Calculated properties

Calculations on Fe$_{2}$Mn$_{3}$SiC (No. 63) with r2SCAN yield a volume of 11.1 Å³ per atom.
With r2SCAN, we obtain for Au$_{3}$CuBa$_{6}$ (No. 11) a volume of 41.5 Å³ per atom.
With r2SCAN+U, we obtain for Ta$_{3}$NpO$_{10}$ (No. 70) a volume of 13.6 Å³ per atom.
Calculations on GaFe$_{3}$C (No. 166) with r2SCAN yield a volume of 11.3 Å³ per atom.
With r2SCAN, we obtain for InZn$_{2}$Y$_{6}$ (No. 71) a volume of 27.6 Å³ per atom.
With r2SCAN, we obtain for Zn$_{2}$Ba$_{2}$GeSi (No. 99) a volume of 26.1 Å³ per atom.
With r2SCAN+rVV10, we obtain for K$_{6}$HBr$_{3}$Cl$_{2}$ (No. 12) a volume of 31.5 Å³ per atom.
Calculations on C$_{30}$H$_{30}$O$_{6}$S$_{2}$ (No. 5) with r2SCAN+rVV10 yield a volume of 9.3 Å³ per atom.
With r2SCAN+U+rVV10, we obtain for Mn$_{2}$BiRbCl$_{8}$ (No. 2) a volume of 28.3 Å³ per atom.
Calculations on Al$_{3}$Au$_{4}$CuSr$_{2}$ (No. 115) with r2SCAN yield a volume of 21.0 Å³ per atom.
With r2SCAN, we obtain for BiGa$_{5}$Ag (No. 123) a volume of 20.7 Å³ per atom.
Calculations on Mg4MnPd5 (P4/mmm) with r2SCAN yield a volume of 15.5 Å³ per atom.